Simulation summary

Formula	Case	Theory	Remark	Energy barrier for the surface reaction from the adsorbed initial state [eV]
reaction Sc(Me-amd)(Cp)* → Sc(Me-amd)* + (Cp)* on Al/Sc-terminated Al3Sc(111)	Me-amd: N,N'-dimethylacetamidinate	rev-vdW-DF2	this method missed its lab check; DFT didn't follow the whole path	1.42
*NHN → *N2 + *H over Ru(10-11)	-	r²SCAN+rVV10//rev-vdW-DF2	the same calculation in rev-vdW-DF2 missed its lab check	0.87